First-principles data

PET-OMat-S (machine-learned potential) run on FeNi2Pt [P4/mmm] finished: energy of mixing ΔE_mix (reference states: FeNi₃ and FePt₃, both in space group Pm3̄m) = -46.17 meV/atom